Calculated properties

With ωB97X-D3(BJ), we obtain for the reaction of PtHF5 with H2 to form PtH2F4 and HF in the gas phase (remark: a species has a lower, rearranged form) a length of the reacting Pt–F bond in the first reactant of 1.86 Å, a Mayer bond order of the first reactant's reacting platinum–fluorine bond of 0.86 and a Pt partial charge in the first reactant (Hirshfeld scheme) of 0.90 e.
Calculations on the exit-channel complex of the protolysis PtF6(g) + CH3CH2OH(g) → Pt(CH3CH2O)F5(g) + HF(g) (triplet) with ωB97X-D3(BJ) yield a Pt-F bond length (bond that breaks during the reaction) of 3.52 Å, a MBO(Pt–F) for the bond broken during the reaction of 0.04, a H-O bond length (bond that breaks during the reaction) of 2.71 Å, a MBO(H–O) for the bond broken during the reaction of 0.00, a Pt–O separation for the bond created by the reaction of 2.00 Å and a Mayer bond order of the Pt–O bond formed in the reaction of 0.60.
Calculations on a protonolysis intermediate (Pt(CH3O)F5 + CH3OH → Pt(CH3O)2F4 + HF, gas phase) (triplet, whose only reacting bonds are the old Pt-F and the new H-F) with ωB97X-D3(BJ) yield a Pt-F bond length (bond that breaks during the reaction) of 2.11 Å, a MBO(Pt–F) for the bond broken during the reaction of 0.35, a H-O bond length (bond that breaks during the reaction) of 6.28 Å, a MBO(H–O) for the bond broken during the reaction of 0.00, a Pt–O separation for the bond created by the reaction of 4.23 Å and a Mayer bond order of the Pt–O bond formed in the reaction of 0.00.
Calculations on the exit-channel complex of the protolysis Pt(OH)F5(g) + H2O(g) → Pt(OH)2F4(g) + HF(g) (triplet) with ωB97X-D3(BJ) yield a Pt-F bond length (bond that breaks during the reaction) of 3.33 Å, a MBO(Pt–F) for the bond broken during the reaction of 0.03, a H-O bond length (bond that breaks during the reaction) of 2.57 Å, a MBO(H–O) for the bond broken during the reaction of 0.00, a Pt–O separation for the bond created by the reaction of 1.99 Å and a Mayer bond order of the Pt–O bond formed in the reaction of 0.68.